## ScS$_2$ (C2/m)
revM11 results
calculated bandgap: 7.4 eV

## SnVPt$_2$Se$_8$ (P2/m)
DFT-r2SCAN results
magnetic moment per atom: 0.1 μB per atom

## CdI2-type hafnium(IV) telluride, shear strain of +2.4% between the [11$\bar{2}$0] and [0001] directions
r2SCAN+D3(BJ) results
DOS within ~0.2 eV of E$_F$: 0.162 states/eV per atom
average v$_F$: 3.650 10⁵ m/s
E$_{strained}$ − E$_{unstrained}$: 0.733 meV per atom
shear stress: 0.326 GPa

## lanthanum stannate pyrochlore
DFT-PBEsol results
hole effective mass (harmonic mean over directions): 1.057 m_0

## U$_2$Ni$_3$Al (P6$_3$/mmc)
DFT-r2SCAN results
remark: doubtful
ΔE$_f$: -0.4 eV/atom

## VCrN (P-31m)
DFT-HSE06 results
calculated bandgap: 0.0 eV

## Sr2AuZn (P21/m)
DFT-r2SCAN results
DOS within ~0.2 eV of E$_F$: 0.691 states/eV per atom

## PdS$_2$ (palladium disulfide) (Pnnm)
HSEsol results
DOS within ~0.2 eV of E$_F$: 0.362 states/eV per atom

## BaSr2Sc4O9 (R-3m)
AM05 results
calculated direct band gap: 2.954 eV

## Ba$_2$ZnWO$_6$ (barium zinc tungstate) (Fm$\bar{3}$m)
DFT-PBEsol results
Poisson's ratio (Hill): 0.309
polycrystalline P-wave velocity: 5.401 km/s
polycrystalline shear wave velocity: 2.839 km/s
θ$_D$ from the mean sound velocity: 399.6 K

## CuGePS (R3m)
PET-OMAD-S (machine-learned potential) results
bulk modulus: 85 GPa

## Cd$_3$HgS$_2$Se$_2$ (R3m), biaxially strained by -0.8% in the (11$\bar{2}$0) plane
DFT-r2SCAN results
calculated direct band gap: 0.582 eV

## Cs$_3$NbO$_4$ (Imm2), biaxially strained by -0.75% in the (001) plane
DFT-r2SCAN results
electron effective mass: 0.55 m_0

## Pb$_2$CoSbO$_6$ (Fm$\bar{3}$m)
rSCAN results
remark: doubtful: the cells may be in different spin or electronic states, so their differences needn't come from the stated change
volume per atom: 12 Å³ per atom

## Y$_4$BSeS$_2$ (Imma), Imma ordering, 46% unlike pairs
DFT-HSE06 results
remark: doubtful: it includes the strain energy of another functional's geometry
ΔE$_f$: -1.8 eV/atom

## TaSi$_2$ (tantalum disilicide) (Cmcm)
DFT-r2SCAN results
DOS within ~0.2 eV of E$_F$: 0.368 states/eV per atom

## Ag$_4$Co (Ibam), +1.5% strain along [100], no Poisson relaxation
DFT-r2SCAN results
magnetic moment per atom: 0.4 μB per atom

## gamma-GaSe (R3m), +2.4% uniaxial strain along [1-100]
HSE06+D3 results
average lateral strain: -0.721 %

## RuRh$_4$Ni$_5$ (P3m1)
DFT-r2SCAN results
DOS within ~0.2 eV of E$_F$: 1.450 states/eV per atom
spin polarization ratio near the Fermi energy: -41.96 %
highest spin moment of any atom: 0.959 μB

## NbAg$_3$ (P4/nmm), uniaxially strained by -1% along [001]
DFT-HSE06 results
DOS within ~0.2 eV of E$_F$: 0.373 states/eV per atom

## BPH$_5$Br (Cmc2$_1$)
HSE06+D3 results
calculated bandgap: 6.0 eV

## HfTa$_2$CrC$_3$ (R3m)
DFT-r2SCAN results
remark: doubtful: a missing or small moment may come from starting with too little spin, or none
volume per atom: 12 Å³ per atom

## Cs2US4 (#139)
r2SCAN+D4 results
electron effective mass: 0.98 m_0

## Zr$_6$CuGa$_2$ (P$\bar{6}$2m)
MACE-MPA-0 (machine-learned potential) results
bulk modulus: 106 GPa

## C$_6$H$_6$N$_2$O$_4$S (Cc)
LMBJ results
calculated direct band gap: 3.421 eV

## MnRu2In3 (P4/mmm), on the lattice of MnCo2In3
DFT-PBEsol results
average nearest-neighbor distance ⟨d$_{NN}$⟩: 2.699 angstrom
average Ru-site bond length (14 nearest neighbors): 2.886 angstrom

## Fe$_4$TiSi$_3$ (P4/mmm)
MACE-MPA-0 (machine-learned potential) results
remark: without LO-TO splitting
highest Γ-point phonon frequency: 357 cm⁻¹

## MoS2 (R-3m)
r2SCAN-L results
remark: doubtful: it includes the strain energy of another functional's geometry
ΔE$_f$: -0.7 eV/atom
measured: MoS2 (P63/mmc): formation enthalpy = -65.8 kcal/mol (298 K)

## Cd$_4$GeTe$_5$ (R$\bar{3}$m), fixed Cd$_4$SnTe$_5$ cell
DFT (LDA) results
DOS within ~0.2 eV of E$_F$: 0.346 states/eV per atom

## Cd$_4$HgO$_5$ (I4/m)
LDA (VWN) results
DOS within ~0.2 eV of E$_F$: 0.177 states/eV per atom

## CaMg$_2$La (Fm$\bar{3}$m)
DFT-r2SCAN results
volume per atom: 31 Å³ per atom

## NbAuGa (P6$_3$/mmc)
MS1 results
volume per atom: 16 Å³ per atom